DFT results

formula	symmetry	case	theory	remark	conduction-band effective mass [mₑ]
Ag2SeS3Ta2O14	Pm, No. 6	-	rev-vdW-DF2	doubtful	1.63
SrCa5Ga4P8	C2, No. 5	-	r2SCAN+D3(BJ)	-	0.40
Li2RaGeTe3Se	Cm, No. 8	-	PBEsol	-	0.32
SrAu2SnS4	I222, No. 23	-	r²SCAN	-	0.42
Ca2Nb2O7	C2/m, No. 12	-	PBEsol	doubtful	2.41
orthorhombic SiP2	Pnma, No. 62	free-standing 2D crystal, 3 layers	HSE06+D3(BJ)	doubtful	0.24
Pb4CdS3Se2	R3m, No. 160	-	r2SCAN+rVV10+SOC	doubtful	0.13
AgP2BiSe6	R-3, No. 148	free-standing 2D crystal, 1 layer	r2SCAN+D3(BJ)	-	0.53
GeScGaTe4	I-4	-	MS1	-	0.62
BiSbS2I2	Pmn21, No. 31	free-standing 2D crystal, 1 layer	LDA	-	0.26
GeS2	P21/c	-	LDA	-	0.57
H6SeSBr2	R3m, No. 160	-	LDA	doubtful: it relaxed to a cell whose proportions differ from the given one's by over 8%	0.49
Cs2AgCoCl6	P-3m1, No. 164	-	PBEsol	doubtful	2.08
CrS2	R3m, No. 160	free-standing 2D crystal, 1 layer	rMGGAC	-	0.87
Tl2SeSO4F2	Pm, No. 6	-	PBEsol	doubtful	0.99
NaPbIrH6	F-43m, No. 216	-	OFR2	-	0.51
NaAlI4	I-4, No. 82	-	LDA	-	0.43
Ba3PbO4	Amm2, No. 38	-	rev-vdW-DF2	-	0.91
InAl3P2Sb2	C2	-	PBEsol+D3(BJ)	-	0.35
Y2Se2Te	Immm, No. 71	-	r²SCAN	-	0.41
Ca3Y3P3TeS2	Cm	-	PBEsol	doubtful	0.29
SrCaBi2O6	R3, No. 146	-	PBEsol+D3	-	0.47
Ba4Sr3CaTe8	R-3m	-	PBEsol	-	0.35
Mg2Ga2S5	P-3m1, No. 164	-	HISS	-	0.25
Hf2Sn3S9Se	Cm, No. 8	-	LDA	-	0.54
K2Li2ThS4	C2/m, No. 12	-	r2SCAN+SOC	doubtful	0.99
SrScCuTe3	P21/m, No. 11	-	MS1	-	0.53
Ag2AlF5	Immm, No. 71	-	PBEsol	-	0.54
NaGeBiTe3	P3m1, No. 156	-	OFR2	-	0.19
K2PbW2O8	R-3m, No. 166	-	GAM	-	1.73
MgAg2SiSSe3	Cm, No. 8	-	N12-SX	-	0.20
Mg4ZrTiO8	P-1, No. 2	-	r²SCAN	doubtful	3.51